Computed values

compound & space group & case & functional & remark & result & experiment \\
\hline
SrPdNiSb2 & P4/nmm & (100) surface, 6.8 Å film & r²SCAN & - & electron work function 3.94 eV & - \\
1T-TiS2 & - & Zr atom occupying a Ti lattice site (ZrTi), 1 out of 9 & HSE06 & - & theoretical largest gap near EF 0.754 eV; theoretical highest occupied to lowest unoccupied eigenvalue gap 0.754 eV & undoped TiS2 (P-3m1): band gap = 0.2 eV (approximate, degenerate semiconductor) \\
CaIrSn & P-62m & (10-10) surface, 12.4 Å film & GGA-PBEsol & - & surface energy per unit area 1.20 J m⁻² & - \\
rhombohedral BaVF6 & R-3m & - & MACE-MPA-0+D3(BJ) (machine-learned potential) & without LO-TO splitting & maximum zone-center phonon frequency (no LO-TO splitting) 592 1/cm & - \\
tetragonal Cs3PtO4 & I4/mmm & (100)-oriented surface, 6.7 Å thick layer & HSE06 & doubtful: the cells may be in different spin or electronic states, so their differences needn't come from the stated change & electronic density of states near the Fermi level (within about 0.2 eV) 0.616 states/eV per atom & - \\
monoclinic Sr2Ga2Al & C2/m & - & WC & doubtful: it includes the strain energy of another functional's geometry & E_f -0.49 eV atom⁻¹ & - \\
tetragonal Pt7ZnSi2 & I4/mmm & neutral Zn on the Pt site (ZnPt) (12-fold site), 30-atom supercell, referenced to the pure elements & HSE06 & doubtful: it includes the strain energy of another functional's geometry & defect formation energy -0.61 eV & - \\
hexagonal BaPdO3 & P63mc & (10-10)-oriented surface, 14.7 Å thick layer & r²SCAN & - & E_vac − E_VBM 3.99 eV & - \\
triclinic Ti5Hf2C2N5 & P-1 & S atom occupying a N lattice site (SN) (next to 6 Ti), 1 out of 10 & r2SCAN-L & doubtful: it includes the strain energy of another functional's geometry & energy of substitution 2.03 eV & - \\
monoclinic TlCuBiCl6 & C2 & (100)-oriented surface, 3.5 Å thick layer & r²SCAN & - & max. atomic spin moment ms 0.555 μ_B & - \\
orthorhombic ScAgSnS4 & Imma & neutral Ag monovacancy (VAg), 28-atom supercell, referenced to the pure elements & MACE-MPA-0 (machine-learned potential) & - & defect formation energy 1.05 eV & - \\
orthorhombic CuInS2 & Pnma & (100)-oriented surface, 12.8 Å thick layer & N12 & - & E_vac − E_VBM 5.68 eV & CuInS2 (I-42d): ionisation energy = 5.05 eV \\
trigonal GaBAs2 & P3m1 & Cd atom occupying a Ga lattice site (CdGa), 1 out of 9 & GGA-PBEsol & doubtful & energy of substitution 0.95 eV & - \\
rhombohedral CoPt2Al4 & R-3m & (0001)-oriented surface, 20.3 Å thick layer & r2SCAN+SOC & doubtful: the average over energy may be far from the value at the Fermi level itself, and can even change the other way & electronic density of states near the Fermi level (within about 0.2 eV) 0.159 states/eV per atom & - \\
tetragonal MnCo5 & P4/mmm & (110)-oriented surface, 5.2 Å thick layer & GGA-PBEsol & - & total magnetic moment per atom 2.09 Bohr magnetons per atom & - \\
CoAsO4 & Pnc2 & Zn substituting for Co, 1 in 4 & r²SCAN & - & a 4.776 Å; lattice constant b 4.279 Å; c-axis length 5.286 Å; average of the 6 shortest interatomic distances from the doping site 2.008 Å; relative variation of the volume per atom 2.510 % & - \\
trigonal InAlAsSb & P3m1 & neutral In on the As site (InAs), 36-atom supercell, referenced to the pure elements & r²SCAN & doubtful & defect formation energy 2.53 eV & - \\
trigonal NiSe2 & P-3m1 & - & rVV10 & - & theoretical band-gap energy 0.00 eV & - \\
monoclinic Mg2BrI3 & Pm & isolated sheet, 2 monolayers & LDA & - & CBM depth below vacuum 3.09 eV & - \\
orthorhombic Cd2Hg4Zn6Te9Se3 & Fmm2 & - & MACE-MPA-0 (machine-learned potential) & - & isotropic shear modulus μ (Hill approximation) 16.34 GPa; E_Hill 43.29 GPa; Γ-point frequency of the computational cell's topmost phonon branch 182.4 1/cm; mixing energy relative to CdHg2Zn3Se6 and CdHg2Zn3Te6 in the Pmm2 structure 7.185 meV per atom; Hill-averaged Poisson ratio 0.325; vL (polycrystal) 3.200 km s⁻¹ & - \\
tetragonal Nb3ON2 & P4/mmm & - & r²SCAN & - & volume per atom 12.6 Å^3/atom & - \\
tetragonal FeCoNi4S8 & I-4m2 & Bi atom occupying a S lattice site (BiS) (next to 1 Co and 3 Ni), 1 out of 16 & v2-sregTM & - & electronic density of states near the Fermi level (within about 0.4 eV) 0.557 states/eV per atom & - \\
tetragonal Sr2PdAg3Sb4 & P-4m2 & Ni atom occupying an Ag lattice site (NiAg) (5-fold site), dopant: Ni, 16.7% & r2SCAN+SOC & - & electronic density of states near the Fermi level (within about 0.4 eV) 0.369 states/eV per atom & - \\
Sr2RuH6 & Fm-3m & (110) surface, 10.6 Å film & LDA & - & E_vac − E_VBM 4.14 eV & - \\